Computed values

- Ag₂Se [Pnma, no. 62], (001) slab, t_film = 13.8 Å: HISS calculated band gap 0.59 eV; vs expt.: bulk Ag2Se (phase not stated): band gap = 0.15 eV (298 K, direct)
- CaBi₂S₄ [R3̄m, no. 166]: r2SCAN+D3(BJ) volume 25.3 Å³/atom